DFT results

Calculations on AlMe2Cl adsorbed on α-cristobalite SiO2(101) with 4.9 OCH3 per nm² (coverage 0.61 per nm², intact) with r2SCAN+rVV10 (remark: not checked against measurements; distant slab atoms move, so it may depend on the cell's size; at best metastable, as a reacted form is lower in r2SCAN+rVV10) yield an adsorption energy (against half a free [AlMe2Cl]2 molecule) of -0.52 eV.

Calculations on interstitial B in a stack of amorphous Al2O3 sandwiched between Mo(110) electrodes, with an excess of 6.2 O per nm² (1.2 Å from the electrode's outer plane at interface 1, 8.9×10¹³ per cm²) with DFT-HSE06 (remark: one site in one model; not checked against measurements) yield a formation energy at the electrode's Fermi level (against α-rhombohedral B) of -0.22 eV.

Calculations on Ni at the Σ3 (111)[1-10] symmetric tilt grain boundary in bcc Mo (one solute atom per 0.69 nm²) with DFT-r2SCAN (remark: not checked against measurements) yield a free-surface segregation energy from a substitutional site in bulk Mo (negative if bound) (solute left where the cleavage finds it) of -1.18 eV.

Calculations on the aqueous-phase reaction of HO2⁻ with the silicon cluster model Si(SiH3)F2-SiH3 that breaks the Si–Si bond but not the O–O bond (3 further explicit waters, etchant at 1 mol/L, associative path) with DLPNO-CCSD(T)/CBS//B3LYP-D4 plus ωB97M-V/SMD solvation (remark: this method missed its lab check; the change with temperature is unreliable; rough, as its top isn't a saddle) yield a log10 of the Eyring rate per bond in s⁻¹ (80 °C, 1 mol/L of etchant) of 3.1.

With CCSD(T)//ωB97X-D3(BJ), we obtain for gaseous Fe(OH)2 (name: dihydroxoiron) (remark: not checked against measurements) a vertical ionization energy of 9.31 eV and an adiabatic ionization energy of 8.97 eV.

With HSE06 ΔSCF on r2SCAN geometries, we obtain for Nb replacing Ga (NbGa) in beta-gallium oxide (charge +2, on the Ga site with 6 O at 1.94 to 2.07 Å, atom: Ga with 6 O at 1.91 to 2.16 Å, 3.1 Å from the defect) (remark: such values missed their lab check, which had only other elements) a core-level Ga 2p binding-energy shift (relative to the same site in the perfect crystal) of 0.97 eV and a core-level Ga 2p binding-energy shift (relative to the mean over Ga's sites in the perfect crystal) of 0.93 eV.

With DFT-HSE06, we obtain for N on Si's site next to N on Si's site in diamond cubic Si (space group Fd-3m) (in its lowest form at each charge) a change in formation energy at a hydrostatic volume change of -1.5% (charge 0) of -375 meV, a change in formation energy at a hydrostatic volume change of +1.5% (charge 0) of 358 meV, a change in formation energy at -2% biaxial strain in the (001) plane in the most favourable orientation (charge 0) of -658 meV, a change in formation energy at +2% biaxial strain in the (001) plane in the most favourable orientation (charge 0) of 574 meV, a change in formation energy at -1% strain under uniaxial stress along [110] in the most favourable orientation (charge 0) of -265 meV and a change in formation energy at +1% strain under uniaxial stress along [110] in the most favourable orientation (charge 0) of 21 meV.

Calculations on the As-vacancy pair (AsSi–VC) in 4H-silicon carbide (4H polytype, charge 0, spin 1/2, on the hexagonal site of Si and the quasi-cubic site of C, about Cs symmetry, nucleus: Si with 4 C at 1.88 to 1.89 Å, 3.05 Å from the atom with the most spin) with DFT-HSE06 (remark: the isotropic part lacks core polarization) yield a principal ²⁹Si hyperfine value (smallest in size) of -23.6 MHz, a principal ²⁹Si hyperfine value (middle in size) of -23.8 MHz and a principal ²⁹Si hyperfine value (largest in size) of -32.3 MHz.

With DFT (LDA), we obtain for O-deficient, Bi-doped monoclinic Hf0.5Zr0.5O2 (P21/c), 12.5% of cation sites holding Bi and 3.12% of O sites empty for charge neutrality (stress-free, one quasi-random Hf14Zr14Bi4O62 cell) (remark: not checked against measurements) a shortest edge of the pseudocubic cell of 5.151 Å, a middle edge of the pseudocubic cell of 5.163 Å and a longest edge of the pseudocubic cell of 5.345 Å.

With HSE06 (relaxed in HSE06), we obtain for F on O's site in amorphous InGaZnO4 (cooled at 270 K/ps) (mean over sites) (remark: a learned potential made the glass; not checked against measurements; the sites that gave a value needn't be typical) a reaction energy of filling the O vacancy (negative if favourable) (from ½F2, charge 0 when empty and +1 when filled, Fermi level at the conduction band minimum) of -4.27 eV and a reaction energy of filling the O vacancy (negative if favourable) (from ½F2, charge +2 when empty and +1 when filled, Fermi level at the conduction band minimum) of -4.45 eV.

With optB86b-vdW on r2SCAN geometries, we obtain for vacancy-mediated migration of Al in Hf (hafnium) (space group P63/mmc, no. 194) (on Hf's site, paired with a vacancy of Hf) (remark: not checked against measurements) a migration barrier (within the (001) plane) of 0.98 eV, a upper bound on the migration barrier (in all three dimensions) of 1.10 eV, a top of the highest hop in which the guest moves (above the lowest guest-vacancy pair) of 0.98 eV and a solute-vacancy binding energy (positive if they attract) of 0.00 eV.

With DFT-PBEsol, we obtain for 2-atom Pt cluster on the Al(111) surface (lowest form found, unreacted with the surface) (remark: the same calculation in r2SCAN+rVV10 missed its lab check) a binding energy per atom against isolated adatoms (positive if bound) of 0.11 eV, an energy to detach one atom as an isolated adatom of 0.23 eV and an energy per atom relative to the bulk metal of -0.43 eV.